DFT results

A Si–Si defect pair (Si_Zr–Si_Zr) in monoclinic ZrO2 (charge +1, spin 1/2, about C1 symmetry, nucleus: Zr with 7 O at 2.04 to 2.37 Å, 2.16 Å from the atom with the most spin) was studied in r2SCAN on HSE06 geometries, where its ⁹¹Zr nuclear quadrupole coupling constant (NQCC) equals 29.4 MHz and its Voronoi spin population of the atom equals -0.006 electrons.